DFT results

Task: estimate the r2SCAN result for Tm3Ru [Pnma] (remark: 4f moments left out).
Answer: total magnetic moment per atom 0.00 μ_B/atom

Task: estimate the Boltzmann equation in the hybrid HSE06 result for DySnSbO6 [P312].
Answer: HSE06 BTE fraction of phonon thermal conductivity arising from intermode tunneling at room temperature 1.31 %, lattice thermal conductivity anisotropy ratio κ_max/κ_min at room temperature (BTE, HSE06) 1.33, smallest eigenvalue of the HSE06 κl tensor at room temperature 10.1 W/m-K, HSE06-BTE average phonon linewidth normalized by frequency at room temperature 0.90 % and mean phonon thermal conductivity at room temperature from Boltzmann transport with the HSE06 hybrid functional 12.29 W/m-K

Q: What does r2SCAN give for gamma-LiBO2?
A: The rigidity modulus is 121 GPa and the elastic modulus is 294 GPa.

Task: estimate the r2SCAN result for the (010) surface of Tl2Cu2ZrTe4 [C222] (remark: may be polar).
Answer: E_surf 0.42 J m-2

Q: What does a model fitted to full electron-phonon transport (PBEsol, on bands fitted to HSE06's) give for Mg2CdZnS4 [I-42m]?
A: The peak n-type power factor (PF) is 3.4 μW/(cm K²).

Q: What does DD-RSH-CAM with spin-orbit coupling give for CuInAl4S8 [F-43m]?
A: The computed smallest vertical gap relative to the band gap Eg, both from DD-RSH-CAM is 0.00 eV.

Task: estimate the LDA result for Sr3MgIn [Cmcm].
Answer: compression modulus 23 GPa

Task: estimate the r²SCAN+rVV10 result for PbGeO3 [R-3].
Answer: LTC in the direction of easiest heat flow at room temperature from the phonon Boltzmann equation at the r2SCAN level 15.93 W/m-K